Computed values

## Zn2SeCl2 (I-4m2)
r²SCAN+rVV10 results
electron effective mass for density of states calculations: 0.28 m0
minimum directional electron effective mass: 0.28 m0
heaviest principal electron mass: 0.31 m0
energy of the next band above the CBM at the same k-point, relative to the CBM: 1.99 eV
valence-band DOS effective mass: 5.20 m0
effective hole mass mh* along the direction of smallest mass: 0.60 m0

## trigonal GeSiCl (P-3m1)
r²SCAN+rVV10 results
electron effective mass for density of states calculations: 3.27 m0
minimum directional electron effective mass: 0.22 m0
heaviest principal electron mass: 32.19 m0
energy of the next band above the CBM at the same k-point, relative to the CBM: 0.45 eV
valence-band DOS effective mass: 1.38 m0
effective hole mass mh* along the direction of smallest mass: 0.37 m0

## orthorhombic GeF2 (germanium difluoride) (P212121)
r²SCAN results
electron effective mass for density of states calculations: 2.62 m0
minimum directional electron effective mass: 0.83 m0
heaviest principal electron mass: 3.12 m0
energy of the next band above the CBM at the same k-point, relative to the CBM: 0.26 eV
valence-band DOS effective mass: 2.11 m0
effective hole mass mh* along the direction of smallest mass: 1.92 m0

## AgCuI2 (I-42d)
r²SCAN+rVV10 results
electron effective mass for density of states calculations: 0.19 m0
minimum directional electron effective mass: 0.19 m0
heaviest principal electron mass: 0.20 m0
energy of the next band above the CBM at the same k-point, relative to the CBM: 1.60 eV
valence-band DOS effective mass: 1.75 m0
effective hole mass mh* along the direction of smallest mass: 0.92 m0

## monoclinic Hg2WO4 (mercurous tungstate) (C2/c)
r²SCAN results
electron effective mass for density of states calculations: 2.02 m0
minimum directional electron effective mass: 0.25 m0
heaviest principal electron mass: 3.64 m0
energy of the next band above the CBM at the same k-point, relative to the CBM: 0.36 eV
valence-band DOS effective mass: 1.17 m0
effective hole mass mh* along the direction of smallest mass: 0.44 m0

## rhombohedral Cd3ZnGe4O12 (R-3)
r²SCAN results
electron effective mass for density of states calculations: 0.24 m0
minimum directional electron effective mass: 0.24 m0
heaviest principal electron mass: 0.25 m0
energy of the next band above the CBM at the same k-point, relative to the CBM: 1.13 eV
valence-band DOS effective mass: 11.51 m0
effective hole mass mh* along the direction of smallest mass: 7.03 m0

## monoclinic Zr2N2ICl (P2/m)
r²SCAN+rVV10 results
electron effective mass for density of states calculations: 1.97 m0
minimum directional electron effective mass: 0.54 m0
heaviest principal electron mass: 14.64 m0
energy of the next band above the CBM at the same k-point, relative to the CBM: 1.23 eV
valence-band DOS effective mass: 2.94 m0
effective hole mass mh* along the direction of smallest mass: 0.77 m0

## tetragonal Zr2RhIrBi2 (I-42d)
r²SCAN+rVV10 results
electron effective mass for density of states calculations: 0.31 m0
minimum directional electron effective mass: 0.36 m0
heaviest principal electron mass: 0.37 m0
energy of the next band above the CBM at the same k-point, relative to the CBM: 0.24 eV
valence-band DOS effective mass: 1.66 m0
effective hole mass mh* along the direction of smallest mass: 0.55 m0

## hexagonal gallium(II) sulfide
r²SCAN+D4 results
electron effective mass for density of states calculations: 1.72 m0
smallest splitting between the lowest and next conduction bands near the conduction band minimum: 0.22 eV
minimum directional electron effective mass: 0.48 m0
heaviest principal electron mass: 0.71 m0
energy of the next band above the CBM at the same k-point, relative to the CBM: 0.28 eV
valence-band DOS effective mass: 1.19 m0

## GaGeS (R-3m)
r²SCAN+D4 results
electron effective mass for density of states calculations: 0.17 m0
smallest splitting between the lowest and next conduction bands near the conduction band minimum: 0.99 eV
minimum directional electron effective mass: 0.18 m0
heaviest principal electron mass: 0.19 m0
energy of the next band above the CBM at the same k-point, relative to the CBM: 1.06 eV
valence-band DOS effective mass: 1.61 m0

## orthorhombic PbO (lead(II) oxide) (Pbcm)
r²SCAN results
electron effective mass for density of states calculations: 1.191 m0
minimum directional electron effective mass: 0.326 m0
heaviest principal electron mass: 0.584 m0
energy of the next band above the CBM at the same k-point, relative to the CBM: 0.01 eV
valence-band DOS effective mass: 3.39 m0
effective hole mass mh* along the direction of smallest mass: 1.155 m0

## orthorhombic Li4FeAs2 (Pma2)
r²SCAN results
electron effective mass for density of states calculations: 5.30 m0
minimum directional electron effective mass: 2.12 m0
heaviest principal electron mass: 7.89 m0
energy of the next band above the CBM at the same k-point, relative to the CBM: 0.12 eV
valence-band DOS effective mass: 1.48 m0
effective hole mass mh* along the direction of smallest mass: 0.54 m0